Cu [Fm-3m], cleavage fracture on a (100) plane decorated with Ti_Cu substitutional defects, Γ_Ti = 3.92 nm⁻² (1 per 4 primitive 2D cells), cell charge q = 0, cleaved between atomic planes spaced by 1.79 Å by r2SCAN -> maximum local magnetic moment at a rigid opening of 0.45 Å 0.67 μ_B, maximum local magnetic moment at a rigid opening of 0.65 Å 0.75 μ_B, maximum local magnetic moment at a rigid opening of 0.9 Å 0.82 μ_B, maximum local magnetic moment at a rigid opening of 1.4 Å 0.90 μ_B, maximum local magnetic moment at a rigid opening of 2.2 Å 0.99 μ_B, largest magnetic moment on any atom after complete rigid separation 1.04 μ_B
Ni [Fm-3m], freestanding (100) thin film (t = 1.73 nm), 10-atomic-layer-thick film by PBEsol (remark: a lower magnetic state may have been missed) -> largest local magnetic moment on any atom 0.72 μ_B, lowest signed atom-resolved magnetic moment (positive along the largest moment) 0.61 μ_B, net total of the atom-resolved magnetic moments (10-atom cell) 6.46 μ_B